First-principles data

r²SCAN predicts that KSb2(PO4)(SO4)2 (P-1, triclinic) has a first-neighbor distance r(S–O) of 1.45 angstrom, a first-neighbor distance r(P–O) of 1.52 angstrom, a first-neighbor distance r(Sb–O) of 2.02 angstrom and a first-neighbor distance r(K–O) of 2.81 angstrom.
r²SCAN gives LuAl3C3 (P63/mmc, hexagonal) a first-neighbor distance r(Al–C) of 1.96 angstrom and a first-neighbor distance r(Lu–C) of 2.49 angstrom.
r²SCAN gives Y10NiCd3 (P63/mmc, hexagonal) a first-neighbor distance r(Y–Ni) of 2.74 angstrom and a first-neighbor distance r(Y–Cd) of 3.11 angstrom.
r²SCAN gives HfP2O7 (P21/c) a first-neighbor distance r(P–O) of 1.51 angstrom and a first-neighbor distance r(Hf–O) of 2.04 angstrom.
r²SCAN gives ZrTa2Tc3 (P4/mmm, tetragonal) a first-neighbor distance r(Ta–Tc) of 2.73 angstrom and a first-neighbor distance r(Zr–Tc) of 2.83 angstrom.
r²SCAN gives Au10Ga2Bi (P-1, triclinic) a first-neighbor distance r(Au–Ga) of 2.52 angstrom, a shortest Au–Au distance of 2.77 angstrom and a first-neighbor distance r(Au–Bi) of 3.04 angstrom.
r²SCAN predicts that LaIrSnH2 (P63/mmc) has a first-neighbor distance r(Ir–H) of 1.70 angstrom, a first-neighbor distance r(Sn–H) of 2.65 angstrom and a first-neighbor distance r(La–H) of 2.69 angstrom.
r²SCAN gives La2MnRh2 (Immm, orthorhombic) a first-neighbor distance r(Mn–Rh) of 2.61 angstrom and a first-neighbor distance r(La–Rh) of 3.02 angstrom.
r²SCAN predicts that Y2Rh5ZnB2 (P4/mbm, tetragonal) has a first-neighbor distance r(Rh–B) of 2.22 angstrom, a first-neighbor distance r(Y–B) of 2.68 angstrom and a first-neighbor distance r(Rh–Zn) of 2.70 angstrom.
r2SCAN+rVV10 gives K3Mg2PuCl9 (C2/m, monoclinic) a first-neighbor distance r(Mg–Cl) of 2.44 angstrom, a first-neighbor distance r(Pu–Cl) of 2.78 angstrom and a first-neighbor distance r(K–Cl) of 3.34 angstrom.
r²SCAN gives Ag3Zn7Al2 (P2/m, monoclinic) a shortest Zn–Zn distance of 2.51 angstrom, a first-neighbor distance r(Zn–Al) of 2.60 angstrom, a first-neighbor distance r(Ag–Zn) of 2.61 angstrom and a shortest Ag–Ag distance of 2.75 angstrom.
r²SCAN gives CoNi2Pt (I-4m2, tetragonal) a first-neighbor distance r(Co–Ni) of 2.56 angstrom, a first-neighbor distance r(Co–Pt) of 2.56 angstrom and a shortest Ni–Ni distance of 2.56 angstrom.
r2SCAN+rVV10 predicts that Sr2Ca3Sb3 (P63/mcm, hexagonal) has a first-neighbor distance r(Ca–Sb) of 3.11 angstrom and a first-neighbor distance r(Sr–Sb) of 3.39 angstrom.
r2SCAN+rVV10 predicts that C10H14N2NiO6 (P21, monoclinic) has a first-neighbor distance r(H–O) of 0.97 angstrom, a first-neighbor distance r(N–H) of 1.03 angstrom, a first-neighbor distance r(H–C) of 1.08 angstrom, a first-neighbor distance r(C–O) of 1.24 angstrom, a first-neighbor distance r(N–C) of 1.34 angstrom and a shortest C–C distance of 1.38 angstrom.
r²SCAN predicts that CaAg2Ga (Pnma, orthorhombic) has a first-neighbor distance r(Ag–Ga) of 2.63 angstrom and a first-neighbor distance r(Ca–Ga) of 3.11 angstrom.
r2SCAN+U predicts that Mg6ZnCoO8 (P4/mmm) has a first-neighbor distance r(Mg–O) of 2.09 angstrom, a first-neighbor distance r(Co–O) of 2.11 angstrom and a first-neighbor distance r(Zn–O) of 2.11 angstrom.
r²SCAN gives Hf4PtN2 (Cmcm, orthorhombic) a first-neighbor distance r(Hf–N) of 2.24 angstrom and a first-neighbor distance r(Hf–Pt) of 2.67 angstrom.
r²SCAN gives CaMg30AlO32 (P4/mmm, tetragonal) a first-neighbor distance r(Al–O) of 1.92 angstrom, a first-neighbor distance r(Mg–O) of 2.02 angstrom and a first-neighbor distance r(Ca–O) of 2.22 angstrom.
r²SCAN gives CrSnSeF2 (P4/mmm, tetragonal) a first-neighbor distance r(Cr–F) of 2.04 angstrom, a first-neighbor distance r(Cr–Se) of 2.73 angstrom and a first-neighbor distance r(Sn–Se) of 2.88 angstrom.
r²SCAN predicts that Ca2(SO4)(OH)2 (C2/c, monoclinic) has a first-neighbor distance r(H–O) of 0.97 angstrom, a first-neighbor distance r(S–O) of 1.47 angstrom and a first-neighbor distance r(Ca–O) of 2.31 angstrom.
r2SCAN+rVV10 predicts that barium orthothiophosphate (P-3m1, trigonal) has a first-neighbor distance r(P–S) of 2.01 angstrom and a first-neighbor distance r(Ba–S) of 3.07 angstrom.
r²SCAN predicts that Na3POSe3 (Cmc21, orthorhombic) has a first-neighbor distance r(P–O) of 1.53 angstrom, a first-neighbor distance r(P–Se) of 2.21 angstrom and a first-neighbor distance r(Na–O) of 2.29 angstrom.
r²SCAN gives Ca3LaRh (C2/m, monoclinic) a first-neighbor distance r(La–Rh) of 2.46 angstrom and a first-neighbor distance r(Ca–Rh) of 2.86 angstrom.
r2SCAN+rVV10 predicts that Cs(NH3)2NH2 (C2221, orthorhombic) has a first-neighbor distance r(N–H) of 1.02 angstrom and a first-neighbor distance r(Cs–N) of 3.05 angstrom.